Ti-substituted Pbca Hf0.25Zr0.75O2 (antipolar orthorhombic), Ti/(all cations) = 6.25%, relaxed lattice parameters and positions (zero stress), one Zr23Hf7Ti2O64 SQS, no configurational averaging by r2SCAN+rVV10 => average Bader charge of Ti 2.36 e, average Bader charge of Zr 2.69 e, average Bader charge of Hf 2.73 e, average Bader charge of O -1.34 e